First-principles data

RPBE predicts that in-plane Hf diffusion at the Rh(111)/TiN(111) coincidence interface (Ti-terminated TiN) (commensurate 16:13 interface supercell, rotated 13.9°, TiN strained -0.4%/-0.4%) (remark: the same calculation in r2SCAN missed its lab check; an idealized interface; metastable, as the host can rebuild around the defect) has a Hf_Rh–V_Rh pair migration barrier along [-101] of 1.74 eV and a Hf_Rh–V_Rh pair migration barrier along [1-21] of 1.74 eV.